Computed values

Calculations on a Hf atom (bonded to 6 O at 2.01 to 2.24 Å; 2.5 Å from the defect's centre; 4.3 Å into the amorphous HfO2 from the interface) at an O vacancy (charge +2; 3.1 Å into the amorphous HfO2 from the interface) in a stack of amorphous InGaZn4O7 with an amorphous HfO2 overlayer with HSE (remark: one small model of the interface; includes a wider rearrangement of the stack) yield an intrinsic-atomic-orbital (IAO) charge of Hf (ground state) of 1.52 e.

Calculations on a Hf atom (bonded to 7 O at 2.00 to 2.30 Å; 3.0 Å from the defect's centre; 1.1 Å into the orthorhombic HfO2 from the interface) at interstitial H (charge +1; 1.4 Å into the amorphous SiO2 from the interface) in a stack of o-HfO2(100) on a-SiO2 with HSE (remark: one small model of the interface) yield an intrinsic-atomic-orbital (IAO) charge of Hf (ground state) of 1.62 e.